Calculated properties

oxygen-vacancy–nitrogen complex near the interface of an amorphous Al2O3 film on amorphous InGaZn4O7, z = 1.0 Å into amorphous InGaZn4O7, with z = 0 at interface 1 | HSE06 (remark: one site in one model; a metastable level; this method missed its lab check) | 0/-1 CTL referenced to the VBM of amorphous InGaZn4O7: 1.25 eV